Q: What does one-shot HSE06 on r²SCAN+rVV10 orbitals and geometries give for a substrate-free Hf₀.₅Zr₀.₅O₂ film 5 cation layers thick, cut parallel to the (111) plane of the monoclinic P21/c crystal (hafnium and zirconium occupying alternate planes, 3 HCl added to each face of the 49 Å² cell) (remark: this method missed its lab check; sensitive to the arrangement of H; the k-mesh can miss a band edge)?
A: The ionisation energy (from the bulk band edge, face with the higher vacuum level) is 9.82 eV and the ionisation energy (from the bulk band edge, face with the lower vacuum level) is 8.97 eV.

Q: What does r²SCAN+rVV10 give for a Pca2_1 ZrO₂ (001) slab in vacuum (2 cation layers) (2 adsorbed H₂O per face in a 27 Å² cell, negative face given 1 H⁺ taken from the positive face, polar direction c) (remark: the same calculation in HSE06 missed its lab check; sensitive to the arrangement of H; the k-mesh can miss a band edge)?
A: The ionisation energy (from the bulk band edge, polarization's positive face) is 6.23 eV and the ionisation energy (from the bulk band edge, polarization's negative face) is 5.86 eV.

Q: What does r²SCAN+rVV10 give for a Pca2_1 HfO₂ (011) slab in vacuum (8 cation layers) (polar axis ∥ c, 1 O_ads (peroxide)/37 Å² on each face) (remark: the same calculation in HSE06 missed its lab check; it may have no barrier to the lower form; only metastable; the k-mesh can miss a band edge)?
A: The ionisation energy (from the bulk band edge, polarization's positive face) is 5.98 eV and the ionisation energy (from the bulk band edge, polarization's negative face) is 7.18 eV.